Simulation summary

| compound | space group | case | functional | remark | overall reaction energy per atom removed [eV] |
|---|---|---|---|---|---|
| 5-fold site of α-AlF3(01-12) | - | reaction Al* + 3 F* + Htfac(g) → Al vacancy + AlF2(tfac)(g) + HF(g) (tfac = trifluoroacetylacetonate) at a top Al atom (originally bonded to 5 F), surface unit cell of 1.92 nm² | ωB97M-V//r²SCAN+rVV10 | r2SCAN+rVV10 missed its lab check on which materials etch | 4.41 |
| CuCl surface with (110) orientation | - | reaction Cu* + Cl* + CH3OH(g) → Cu vacancy + Cu(OCH3)(g) + HCl(g) at a top Cu atom (originally bonded to 3 Cl), surface unit cell of 1.60 nm² | rev-vdW-DF2//r²SCAN+rVV10 | r2SCAN+rVV10 missed its lab check on which materials etch; the whole slab distorted, so it may not be the real surface | 3.74 |
| bulk MgF2 | P42/mnm | etch reaction MgF2(s) + N2H4(g) → MgF2(N2H4)(g) | r²SCAN+rVV10 | - | 2.97 |
| surface-fluorinated monoclinic HfO2(-111) (F coverage: 18.3 atoms/nm²) | - | reaction Hf* + 4 F* + THF(g) → Hf vacancy + HfF4(THF)(g) at a top Hf atom (originally bonded to 6 F; already out on the surface, 6.3 Å from its lattice site), with surface reconstruction, 1.31 nm² surface cell | r²SCAN+rVV10 | not checked against measurements; the surface has many rebuilt forms, and lower ones may exist; the surface is metastable, as it has a lower form | 1.49 |
| amorphous-phase HfF4 | - | reaction Hf* + 4 F* + 4 C2H6(g) → Hf vacancy + Hf(C2H5)4(g) + 4 HF(g) at a top Hf atom (originally bonded to 6 F), surface unit cell of 1.39 nm² | r²SCAN+rVV10 | this method missed its lab check on which materials etch; one site of one small amorphous model | 13.15 |
| CoCl2(10-14) with a single CoCl2 unit added | - | reaction Co* + 2 Cl* + N2H4(g) → CoCl2(N2H4)(g) at the added Co atom (originally bonded to 4 Cl), surface unit cell of 1.49 nm² | HSE06-D3(BJ)//r²SCAN+rVV10 | not checked against measurements | 0.15 |
| six-coordinated surface site of GaF3(01-12) | - | reaction Ga* + 3 F* + 2 Ga(NMe2)3(g) → Ga vacancy + 3 GaF(NMe2)2(g) at a top Ga atom (originally bonded to 6 F), surface unit cell of 2.01 nm² | ωB97M-V//r²SCAN+rVV10 | r2SCAN+rVV10 missed its lab check on which materials etch | 3.71 |
| HfF4(100) with a single HfF4 unit added | - | reaction Hf* + 4 F* + 3 H2(g) → HfH3F(g) + 3 HF(g) at the added Hf atom (originally bonded to 6 F), surface unit cell of 1.52 nm² | rev-vdW-DF2//r²SCAN+rVV10 | r2SCAN+rVV10 missed its lab check on which materials etch | 8.21 |
| fivefold site of FeF3(01-12) | - | reaction Fe* + 3 F* + 3 Hacac(g) → Fe vacancy + Fe(acac)3(g) + 3 HF(g) at a top Fe atom (originally bonded to 5 F), surface unit cell of 1.33 nm² | RPBE//r²SCAN+rVV10 | r2SCAN+rVV10 missed its lab check on which materials etch; another spin state is close in energy | 2.38 |
| bulk YF3 | Pnma | etch reaction YF3(s) + 2 PMe3(g) → YF3(PMe3)2(g) | ωB97M-V//r²SCAN+rVV10 | only r2SCAN+rVV10 has a lab check's verdict | 2.81 |
| LaCl3(10-10) | - | reaction La* + 3 Cl* + 2 Htfac(g) → La vacancy + LaCl(tfac)2(g) + 2 HCl(g) (tfac = trifluoroacetylacetonate) at a top La atom (originally bonded to 8 Cl), 1.96 nm² cell | ωB97M-V//r²SCAN+rVV10 | r2SCAN+rVV10 missed its lab check on which materials etch | 4.33 |
| LaF3 surface with (0001) orientation | - | reaction La* + 3 F* + 2 Htfac(g) → La vacancy + LaF(tfac)2(g) + 2 HF(g) (tfac = trifluoroacetylacetonate) at a top La atom (originally bonded to 9 F), surface unit cell of 1.33 nm² | RPBE//r²SCAN+rVV10 | r2SCAN+rVV10 missed its lab check on which materials etch | 2.75 |